With r2SCAN meta-GGA, we obtain for NiSn₂ in P1̄ an absorption cross section per unit volume of a small sphere in water from 400 to 700 nm of 13 μm²/μm³ and an absorption cross section per unit volume of a small sphere in water from 700 to 1350 nm of 3.6 μm²/μm³.

Calculations on Y₃CuGe₂ in Pnma with r2SCAN meta-GGA yield a N(E_F) of 0.54 per eV per atom.

With r2SCAN+rVV10, we obtain for Sr₂Pd₄Bi₃Sb in P4̄m2 an ε_2 at 0.5 eV excluding the intraband (Drude) term of 103, an ε_2 at 0.75 eV excluding the intraband (Drude) term of 48, an ε_2 at 1 eV excluding the intraband (Drude) term of 29, an ε_2 at 1.25 eV excluding the intraband (Drude) term of 22, an ε_2 at 1.5 eV excluding the intraband (Drude) term of 14 and an ε_2 at 2 eV excluding the intraband (Drude) term of 7.4.

Calculations on AmZnPO in R3̄m with r2SCAN meta-GGA yield a L* (CIELAB colour) of 56, a CIELAB red-green coordinate a* of 3, a yellowness (b*) of -7 and a chroma (C*_ab) of 7.

With r2SCAN meta-GGA, we obtain for WMoNiRu in Pmmm a mean Bader basin volume V_Bader of W of 14.4 Å³, a mean Bader basin volume V_Bader of Mo of 13.4 Å³, a mean Bader basin volume V_Bader of Ni of 11.8 Å³ and a mean Bader basin volume V_Bader of Ru of 15.6 Å³.

With r2SCAN+rVV10, we obtain for GeSiSe3 in P-31m a volume per atom of 23.3 Å^3/atom.

Calculations on PaPuV₂O₈ in P1 with r2SCAN meta-GGA yield a volume per atom of 11.7 Å^3/atom.

With HSE06 hybrid DFT, we obtain for Ca₂AlMoO₅ in Cc a maximum absolute site-projected moment within Mo spheres of 1.57 μ_B.

Calculations on AgV₂(PO₄)(P₂O₇) in C2/c with r2SCAN+U yield a ratio of bulk modulus to shear modulus of 2.14, a longitudinal elastic wave velocity (v_l) of 6.59 km s⁻¹, a transverse speed of sound of 3.54 km s⁻¹, a mean sound speed of 3.95 km s⁻¹, a Debye temperature of 519 K and a minimum lattice thermal conductivity of 1.5 W m-1 K-1.

With r2SCAN meta-GGA, we obtain for CuAl₃Se₅ in P1 an elastic stiffness constant C24 of 8.7 GPa, an elastic stiffness constant C25 of -0.6 GPa, an elastic stiffness constant C26 of 0.2 GPa, an elastic stiffness constant C34 of -9.6 GPa, an elastic stiffness constant C35 of 0.8 GPa and an elastic stiffness constant C36 of 0.3 GPa.

Calculations on KNaCmF₆ in P3̄ with r2SCAN meta-GGA yield a Cm spin moment magnitude (with SOC) of 5.36 μ_B and a total spin moment (SOC included) of 5.79 μB per formula unit.

Calculations on LiCeSn in P6₃mc with r2SCAN meta-GGA yield a computed band-gap energy of 0.00 eV.

Calculations on KBaGdWO₆ in F4̄3m with r2SCAN + SOC yield a net spin magnetization of 0.55 T.

With r2SCAN meta-GGA, we obtain for VCr₅Rh₆ in Immm a closest V–Rh contact distance of 2.54 Å, a closest Cr–Rh contact distance of 2.59 Å and a nearest-neighbour Cr–Cr distance of 2.67 Å.

Calculations on C₈H₂₀BiCuI₅N in P1̄ with r2SCAN+rVV10 yield a formation energy from the elements of -0.24 eV per atom.

Calculations on C₂₄H₁₈CuN₈O₂ in P1̄ with r2SCAN+rVV10 yield a mean Bader basin volume V_Bader of Cu of 10.2 Å³, a mean Bader basin volume V_Bader of C of 9.9 Å³, a mean Bader basin volume V_Bader of O of 17.6 Å³, a mean Bader basin volume V_Bader of N of 13.8 Å³ and a mean Bader basin volume V_Bader of H of 5.9 Å³.

With r2SCAN meta-GGA, we obtain for Mg₂MnNi₃ in P6₃/mmc a maximum ρλ over the transport axes of 15.3 ×10⁻¹⁶ Ω m² and a transport spin polarisation of 12 %.

Calculations on Ba2Ni2As2N in C2/m with r2SCAN meta-GGA yield a modulus of rigidity (G) of 31.3 GPa, a Young's modulus of 80.4 GPa, a Poisson ratio (ν) of 0.28, a ρ of 6.26 g/cm³, an incompressibility K of 60.4 GPa and an elastic anisotropy (universal index) of 0.45.

With r2SCAN+rVV10, we obtain for BaCuSnAs₂ in C2/m a L* (CIELAB colour) of 71, a CIELAB red-green coordinate a* of -2, a yellowness (b*) of 0.00 and a chroma (C*_ab) of 2.

With r2SCAN meta-GGA, we obtain for La3Cu4Zn4 in Immm a wavelength of the reflectance dip of 400 nm and a dip reflectivity R_dip of 49 %.

Calculations on NaLi₂VSe₄ in I4̄2m with r2SCAN+rVV10 yield an effective mass of conduction electrons within the a–b plane of 1.7 m_e and an electron effective mass along the c axis of 2.0 m_e.

With r2SCAN+rVV10, we obtain for Cs₂PtBr₃Cl in Amm2 an a-axis hole mass m_h,a of 5.8 m_e, a m_h* along c of 20 m_e and a m_h* along b of 22 m_e.

With r2SCAN meta-GGA, we obtain for Sc₂HfTi₃N₆ in C2/m a mean Bader basin volume V_Bader of Sc of 8.4 Å³, a mean Bader basin volume V_Bader of Hf of 10.6 Å³, a mean Bader basin volume V_Bader of Ti of 8.0 Å³ and a mean Bader basin volume V_Bader of N of 12.2 Å³.

With r2SCAN shifted to the HSE06 gap, we obtain for KAm(NH₂)₄ in C2/c a threshold energy for direct absorption of 1 per micrometer of 2.78 eV, a computed offset of the absorption onset above the band gap of 0.04 eV, a threshold energy for direct absorption of 10 per micrometer of 2.80 eV, an optical absorption coefficient for vertical transitions at a wavelength of 589 nm of 0.00 per μm and a η_max of an ideal 0.5 μm thick solar cell (direct transitions only) of 7.0 %.